Calculated properties

- Ti–I bond cleavage in TiI* on Al-terminated Al3Ti(110) precovered to 10.7 C per nm², 1.4 nm² cell: RPBE//rev-vdW-DF2 (remark: the layer has a lower arrangement that the search missed; the surface itself rearranges; may include a further rebuilding of the surface) transition-state energy relative to that on the clean surface, both referenced to the gas phase -2.82 eV
- CH3CH(CH3)OH* → CH3CH(CH3)O* + H* on Ir(111) with 1.9 hfac ligands per nm² preadsorbed, 1.61 nm² cell, hfac: hexafluoroacetylacetonate: rev-vdW-DF2 (remark: this method missed its lab check on clean surfaces' barriers; the clean surface's cell may differ in width) transition-state energy relative to that on the clean surface, both referenced to the gas phase 0.03 eV